monoclinic NbSCl (P21/m) by r²SCAN → ΔEf -1.4 eV atom⁻¹
hexagonal cobaltosic oxide (Co3O4) (P63mc) by r²SCAN → ΔEf -1.2 eV atom⁻¹ [measured: Co3O4 (Fd-3m): formation enthalpy = -891 kJ/mol (298 K)]
orthorhombic GdRhSb (Pnma) by r²SCAN → shear modulus G 44 GPa, Young's modulus E 117 GPa
hexagonal ScZn3 (P63/mmc) by derived from the RPA on formation and cohesion (on PBEsol's orbitals) → RPA formation energy of the compound per Zn atom -0.42 eV